{"compound": "InGa2Al3Sb6", "space_group": "P3m1", "system": "-1% biaxial strain in the (11-20) plane", "method": "DFT-HSE06", "computed band gap [eV]": 0.75}
{"compound": "Pb2ZnSSe2", "space_group": "Imm2", "method": "AM05", "mean electron effective mass [m_e]": 0.20}
{"compound": "orthorhombic InAl₂P₂As", "space_group": "Imm2", "method": "DFT-PBEsol", "remark": "doubtful", "hole mass (harmonic mean over directions) [m_e]": 0.524}
{"compound": "tetragonal CuAuI₂", "space_group": "P4̄m2", "method": "DFT (LDA)", "remark": "doubtful: it includes the strain energy of another functional's geometry", "energy of mixing from CuI and AuI in the F-43m structure [meV/atom]": 3.055}
{"compound": "orthorhombic SiSSe", "space_group": "Ima2", "system": "under an applied pressure of 8 GPa", "method": "rVV10", "computed smallest direct gap [eV]": 1.932}
{"compound": "TiP-type molybdenum monocarbide", "system": "under an applied pressure of 12 GPa", "method": "PBEsol+DMFT", "largest lasting moment of a d shell in the paramagnet [μB]": 0.065, "largest instantaneous moment of a d shell [μB]": 1.721, "mass enhancement of the quasiparticles": 1.083}
{"compound": "orthorhombic Ba₂CaZnO₄", "space_group": "Cmmm", "method": "HLE17", "mean electron effective mass [m_e]": 0.46}
{"compound": "CaCu2As2", "space_group": "P-3m1", "method": "MACE-MPA-0 (machine-learned potential)", "bulk modulus [GPa]": 62}
{"compound": "rhombohedral VMo₆", "space_group": "R3̄m", "method": "DFT-r2SCAN", "computed band gap [eV]": 0.00}
{"compound": "rhombohedral MgCdPd₃Si", "space_group": "R3m", "method": "MACE-MPA-0 (machine-learned potential)", "volume [Å³/atom]": 16.5}
{"compound": "cubic Hf₂RuRh", "space_group": "Fm3̄m", "method": "SCAN", "volume [Å³/atom]": 16.6}
{"compound": "AgGaGeSe4", "space_group": "I-4", "method": "SG4", "hole mass (harmonic mean over directions) [m_e]": 1.117}
{"compound": "cubic In₄Co₄BiSb₃", "space_group": "P4̄3m", "method": "DFT-r2SCAN", "density of states within about 0.4 eV of the Fermi level [states/eV per atom]": 0.745}
{"compound": "orthorhombic TiTa₂Mo", "space_group": "Immm", "method": "DFT-r2SCAN", "density of states within about 0.4 eV of the Fermi level [states/eV per atom]": 1.100}
{"compound": "tetragonal Cd₂SnSiP₄", "space_group": "I4̄", "system": "under biaxial strain of +2.4% in the (110) plane, other dimensions fixed", "method": "DFT-PBEsol", "energy relative to the unstrained cell [meV/atom]": 13.28, "mean in-plane stress, positive in tension [GPa]": 3.674}
{"compound": "CuAu-ordered silver indium selenide", "experiment": "AgInSe2 (chalcopyrite, I-42d): thermal conductivity = 3 W/(m K) (300 K)", "method": "DFT-r2SCAN", "lowest optical phonon at the zone centre (negative if imaginary) [cm⁻¹]": 30.29, "mean lattice thermal conductivity at 300 K [W/(m K)]": 1.278, "lattice thermal conductivity across the c axis at 300 K [W/(m K)]": 1.389, "mean lattice thermal conductivity at 300 K with a single isotope of each element [W/(m K)]": 1.283}